| Compound | Space group | Case | Method | W-O bond length (3 nearest O atoms) [Å] | Force constant k of the W–O stretch (3 nearest O atoms) [eV/Å²] | 4th to 5th shortest W–O interatomic distance [Å] | Radial spring constant between tungsten and the 4th to 5th closest oxygen atoms [eV/Å²] |
|---|---|---|---|---|---|---|---|
| ZnInGaO4 | R3m | W on Ga's site, ordered model, charge +3 | r2SCAN | 1.83 | 25.8 | 1.92 | 12.2 |